Computed values

crystal; space group; system; functional; remark; result
OH-terminated α-cristobalite SiO₂(101), 4.9 single SiOH/nm²; -; "reaction O-SiH2(NEt2)* + O3 → O-SiH(NEt2)(OOOH)* (oxidant's insertion; following O-H* + SiH2(NEt2)2 → O-SiH2(NEt2)* + HNEt2; the grafted Si is bonded to one O of the surface), cell cross-section 1.63 nm² parallel to the surface"; transition-state theory on ωB97M-V//r2SCAN+rVV10; "not checked against measurements; a lower path may exist; one determinant describes ozone poorly"; "log10 r (r in s⁻¹ per free site), from the gas phase at 1 Torr and 100 °C -3.0; log10 r (r in s⁻¹ per free site), from the gas phase at 1 Torr and 200 °C -1.9; log10 r (r in s⁻¹ per free site), from the gas phase at 1 Torr and 300 °C -1.1; log10 r (r in s⁻¹ per free site), from the gas phase at 1 Torr and 400 °C -0.6"
rhombohedral barium titanate; -; Ni atom occupying a Ba lattice site; DD-RSH-CAM; this method missed its lab check on levels; "zero-phonon line for electron capture in charge state +1 4.13 eV; E_rel (e⁻ capture at q = +1) 1.37 eV; mean energy of the phonons coupled to electron capture by a center of charge +1 69 meV; lower bound on the Huang–Rhys factor S for electron capture in charge state +1 19.8; classical barrier for nonradiative electron capture in the +1 charge state 1.40 eV; E_em (radiative e⁻ capture, initial charge +1) 2.77 eV"
clean GaAs(110) slab; -; "F atom (in FN; bonded to N) of reacted NF3 (split into FN (on As and Ga) and 2 × F (on Ga)), at a coverage of 0.74/nm²"; r2SCAN on r2SCAN+rVV10 geometries; other products may be lower; ground-state QTAIM charge of F -0.32 e
the aqueous cleavage of the Sn-O bond of Sn(CH3)(OH)2-OSn(OH)2CH3 (a cluster model of a tin-oxo resist) by HF; -; 3 further explicit waters, etchant at 1 mol/L, a path on which the metal first binds the new group; ωB97M-V/SMD//B3LYP-D4; "this method missed its lab check; includes the metal's uptake of water; the metal may hold too few waters; forms with a further bridge, which can be much lower, were left out"; "ΔE_elec of the reactant complex vs. separated reactants -86.5 kJ mol⁻¹; electronic energy ΔE of the intact-bond intermediate with a new non-aqua ligand on the metal, measured from the isolated reactants -118.6 kJ mol⁻¹; electronic energy of the second transition state (Sn–O bond breaking) with respect to the isolated reactants -96.5 kJ mol⁻¹"
wurtzite aluminum nitride; -; complex formed by a Hf atom occupying an Al lattice site and a Mg atom occupying an Al lattice site, lowest-energy structure taken separately for each charge; HSEsol; "its two charges lie on unlike sites or axes; not checked against measurements"; "(1+/0) defect level above the top of the valence band 0.20 eV; shift per unit pressure of the (+1/0) defect level measured from the valence band edge, E_T − E_V -6 meV/GPa; d[E_C − ε(+1/0)]/dP 48 meV/GPa"
amorphous oxide of In and Ga in the atomic ratio 2:1; -; "O atom (bonded to 1 In and 2 Ga; 3.25 Å from the defect) at interstitial H (charge +1; as a hydroxyl; nearest metals Ga at 2.4 Å, In at 2.6 Å, Ga at 2.7 Å, In at 2.7 Å and Ga at 2.8 Å)"; HSE06 on r2SCAN geometries; "such values missed their lab check; a learned potential made the glass"; nuclear quadrupole coupling constant C_Q of ¹⁷O 5.39 MHz
Ta(110) with a terrace Cl coverage of 3.3 nm⁻²; -; etch step *TaOCl + *Cl → TaOCl2(g) (the Ta is an adatom, and takes Cl from the terrace), simulation cell with a 1.23 nm² cross-section parallel to the surface; transition-state theory on rev-vdW-DF2//r2SCAN+rVV10; "not checked against measurements; a higher saddle may lie on the way; the products lie above the transition state"; "base-10 logarithm of the rate constant over the barrier, in s⁻¹, at 25 °C -1.2; base-10 logarithm of the rate constant over the barrier, in s⁻¹, at 250 °C 4.7; base-10 logarithm of the rate constant over the barrier, in s⁻¹, at 600 °C 7.9"
gaseous RhCp(py); -; name: (cyclopentadienyl)(pyridine)rhodium; binary-encounter-Bethe (BEB) theory on G0W0 levels//ωB97X-D3(BJ); not checked against measurements; "Maxwellian-averaged ionization rate coefficient at an electron temperature of 2 eV 1.8e-15 m³/s; Maxwellian-averaged ionization rate coefficient at an electron temperature of 3 eV 1.1e-14 m³/s; Maxwellian-averaged ionization rate coefficient at an electron temperature of 5 eV 5.7e-14 m³/s; Maxwellian-averaged ionization rate coefficient at an electron temperature of 10 eV 2.5e-13 m³/s"
NiSi; Pnma; randomly placed Pd atoms on Ni sites, 12.0 per 100 lattice sites, or 24% of the Ni sites; r2SCAN on PBEsol geometries; -; density of states at the Fermi level 0.27 states/(eV atom)
θ-Al2O3; C2/m; Hf on Al's site next to a vacancy of Al, charge -1, spin 1/2, on the Al site with 4 O at a mean 1.77 Å and the Al site with 6 O at a mean 1.93 Å, about Cs symmetry, nucleus: Al with 6 O at 1.80 to 2.08 Å, part of the defect, 6.32 Å from the atom with the most spin; HSE06; -; "²⁷Al C_Q -11.0 MHz; EFG asymmetry parameter η 0.56; spin-up minus spin-down electron count in the atom's Voronoi cell 0.000 electrons"
amorphous oxide of In and Zn in the atomic ratio 1:2; -; "O atom (bonded to 2 In and 2 Zn; 3.96 Å from the defect) at an O vacancy with two H 4.1 and 4.2 Å away (charge 0; as two H on metals; the missing O was bonded to 4 In; the metals nearest to the vacant site are In at 2.3 Å, In at 2.6 Å, In at 2.6 Å, In at 2.8 Å and Zn at 3.0 Å)"; LAK on r2SCAN geometries; "such values missed their lab check; a learned potential made the glass"; nuclear quadrupole coupling constant C_Q of ¹⁷O -2.41 MHz
monoclinic hafnium oxide; -; complex formed by a Ti atom occupying a Hf lattice site and a Zr atom occupying a Hf lattice site, spin-1 center in the -2 charge state, symmetry close to C1; PBEsol on HSE06 geometries; -; "total hafnium spin population 0.24 electrons; total oxygen spin population 0.34 electrons; total titanium spin population 1.37 electrons; total zirconium spin population 0.04 electrons"
InMe3 adsorbed on bare Ge(111), with adatoms and rest atoms (2×2); -; molecular adsorbate, areal density 0.60 nm⁻²; HSE06-D3//r2SCAN+rVV10; "the same calculation in r2SCAN+rVV10 missed its lab check; at best metastable, as a reacted form is lower in r2SCAN+rVV10"; electronic adsorption energy ΔE_ads, exothermic negative -1.06 eV
amorphous oxide of In and Zn in the atomic ratio 1:3; -; "Zn atom (bonded to 4 O; 2.89 Å from the defect) at interstitial H (charge -1; as H on metal; nearest metals Zn at 1.7 Å, In at 1.9 Å, Zn at 2.2 Å, In at 2.5 Å and Zn at 2.9 Å)"; LAK on r2SCAN geometries; "such values missed their lab check; a learned potential made the glass; usually not the lowest form at this charge; the sign means little, as η is near 1"; ⁶⁷Zn C_Q -15.8 MHz
a rearranged form of hydroxylated tetragonal SrTiO3(001), SrO-ended, with OH that bridge two Sr and lattice OH, after adsorbing 0.8 HF per nm²; -; 1.21 nm² cell; r2SCAN+rVV10; "a rebuilt layer, which a real surface needn't reach; from a provisional projection"; "mean ICOHP in the starting surface of the strontium–oxygen back bonds that remain intact, surface Sr subsequently bonded to 1 added F -0.75 eV; final-state average ICOHP of the unbroken back bonds to O of surface Sr atoms having 1 added F neighbours -0.69 eV"
the reaction CHCHCHC* → CCHCHC* + H* on Al-terminated Ni2Al3(10-11); -; -; rev-vdW-DF2; not checked against measurements; reaction energy relative to isolated adsorbed species, without coadsorbate interactions 0.36 eV
reaction (CH3)2NNH2* → N(CH3)2* + NH2* on Ru(0001) precovered with 1.3 dmpd per nm²; -; 1.59 nm² cell, dmpd: 2,4-dimethylpentadienyl; rev-vdW-DF2; -; "r‡(N–N), breaking bond 1.86 Å; rigid-slab imaginary frequency at the first-order saddle point, given as a positive number 399 cm-1; Bader charge on the adsorbate in the transition state (net) -0.13 e; zero-point energy contribution to the forward activation barrier -0.09 eV"
Rh_Si in CoSi(100) (Co/Si-terminated, site depth 3.0 Å); -; -; RPBE on rescaled rev-vdW-DF2 geometries; "the same calculation in rev-vdW-DF2 missed its lab check on pure metals; the clean slab may be magnetic"; energy to replace one silicon atom with rhodium using the elemental solids as reservoirs 2.03 eV
β-Ga2O3; C2/m; Gd on Ga's site, octahedral Ga site, neutral, 1e20 defects/cm³, axes b < c < a; HSE06 (partly with r2SCAN force constants) + T-matrix and Boltzmann transport; the same calculation in r2SCAN missed its lab check; "lattice thermal conductivity along the a axis at 300 K 9.34 W m-1 K-1; lattice thermal conductivity along the b axis at 300 K 15.3 W m-1 K-1; lattice contribution to the thermal conductivity normal to both the a and b axes at 300 K 12.1 W m-1 K-1"
anatase titanium dioxide; I4₁/amd; complex formed by a Mg atom occupying a Ti lattice site and a N atom occupying an O lattice site, charge 0, C1 symmetry, local vibrational mode: the only one, mainly a stretch of O-N; HSE06 at r2SCAN's lattice; its lab check passed, but had no case like this; harmonic vibrational frequency 1124 cm-1
H on an interstitial site of the Si-terminated NiSi₂(111) / N-terminated TiN(111) coincidence interface; -; solute coverage 1 atom per 0.88 nm², 7:12 coincidence cell, 10.9° rotation, TiN strained -2.8% and -2.8%; PBEsol; "the same calculation in r2SCAN missed its lab check; an idealized interface, with no sites tried inside the TiN; the conductor would break within itself first; the fracture surfaces are metastable"; free-surface minus interface segregation energy per solute atom (Rice-Wang, negative = embrittling), with the solute on the NiSi₂ fracture surface -0.54 eV
hydroxylated hexagonal La2O3(0001), with 10.0 OH per nm²; -; "C atom (in C4H13N2OTi; bonded to 3 H and N; one of 4 alike) of the adsorbed product of the step O-Ti(NMe2)3* + H2O → O-Ti(NMe2)2(OH)* + HNMe2 (earlier: Ti(NMe2)4 binds at O-H and loses NMe2 as HNMe2), coverage 0.83 per nm²"; HSE06 ΔSCF on r2SCAN+rVV10 geometries; "not checked against measurements; one of several forms of this termination; the surface is metastable, as it has a lower form; the product may have lower forms; a little less sure, as it converged slowly"; shift of the C 1s binding energy relative to C bonded to 3 H and N in gaseous Ti(NMe2)4, mean over 8 alike atoms -1.40 eV
amorphous oxide of In and Ga in the atomic ratio 1:5; -; O atom (bonded to 2 Ga at 1.79 to 1.82 Å), defect-free, melt-quenched sample 5; LAK on r2SCAN geometries; "such values missed their lab check; a learned potential made the glass; the sign means little, as η is near 1"; nuclear quadrupole coupling constant C_Q of ¹⁷O 4.48 MHz
clean amorphous InGaZnO₄; -; "C atom (bonded to O and Co; C-O 1.16 Å, C-Co 1.72 Å) of intact adsorbed dicobalt hexacarbonyl tert-butylacetylene, at a coverage of 0.86/nm²"; r2SCAN ΔSCF on r2SCAN+rVV10 geometries; "not checked against measurements; one small patch, and a learned potential made the glass"; initial-state part of the C 1s shift (relative to C bonded to O and Co in gaseous CCTBA, a mean over 6 such atoms) 1.37 eV